Simulation summary

| Compound | Symmetry | Method | Result |
|---|---|---|---|
| trigonal dichromium nitride | P-31m | r2SCAN | field gradient Vzz (Cr) 2.44 ×10²¹ V/m²; field gradient's asymmetry (Cr) 0.27; quadrupole coupling size (Cr) 8.85 MHz; highest NQR line (Cr) 4.48 MHz |
| MgRh2Zn2 | C2/m | r2SCAN | field gradient Vzz (Zn) -1.82 ×10²¹ V/m²; field gradient's asymmetry (Zn) 0.83; quadrupole coupling size (Zn) 5.38 MHz; highest NQR line (Zn) 1.46 MHz |